Computed values

crystal & symmetry & functional & remark & result & measured \\
\hline
alpha-FeB$_{2}$O$_{4}$ & - & r²SCAN & - & site magnetic moment (max.) 3.37 Bohr magnetons; volume magnetization μ$_{0M}$ 0.00 T; energy of the lowest non-ferromagnetic order relative to the ferromagnetic state -5 meV per magnetic atom & - \\
Mg$_{8}$PdAl$_{15}$O$_{32}$ & R$\bar{3}$m & r²SCAN & the magnetic order is undecided & site magnetic moment (max.) 0.55 Bohr magnetons; volume magnetization μ$_{0M}$ 0.02 T; energy of the lowest non-ferromagnetic order relative to the ferromagnetic state 0.0 meV per magnetic atom & - \\
rhodochrosite (manganous carbonate) & R-3c, #167 & r²SCAN+U+rVV10 & - & site magnetic moment (max.) 4.29 Bohr magnetons; volume magnetization μ$_{0M}$ 0.00 T; energy of the lowest non-ferromagnetic order relative to the ferromagnetic state -12 meV per magnetic atom & ordered moment = 5 μB (calcite, for Mn) \\
Ta$_{6}$Ni$_{7}$ & R$\bar{3}$m & r²SCAN & - & site magnetic moment (max.) 0.50 Bohr magnetons; volume magnetization μ$_{0M}$ 0.00 T; Fermi-level spin polarization magnitude 0.00 %; energy of the lowest non-ferromagnetic order relative to the ferromagnetic state -4 meV per magnetic atom & - \\
UCuSb$_{2}$ & P2$_{1}$/m & r²SCAN+rVV10 & the magnetic order is undecided & site magnetic moment (max.) 2.52 Bohr magnetons; volume magnetization μ$_{0M}$ 0.33 T; Fermi-level spin polarization magnitude 70 % & - \\
MnPd$_{3}$Cu$_{4}$ & Im$\bar{3}$m & r²SCAN & - & site magnetic moment (max.) 4.07 Bohr magnetons; volume magnetization μ$_{0M}$ 0.51 T; Fermi-level spin polarization magnitude 41 %; energy of the lowest non-ferromagnetic order relative to the ferromagnetic state 5 meV per magnetic atom & - \\
GaZr8Ge7O32 & I-4 & HSE & the magnetic order is undecided & site magnetic moment (max.) 0.12 Bohr magnetons; volume magnetization μ$_{0M}$ 0.02 T & - \\
Cd$_{24}$Zn$_{7}$NiO$_{32}$ & Cm & r²SCAN & the magnetic order is undecided & site magnetic moment (max.) 1.68 Bohr magnetons; volume magnetization μ$_{0M}$ 0.03 T; energy of the lowest non-ferromagnetic order relative to the ferromagnetic state -1 meV per magnetic atom & - \\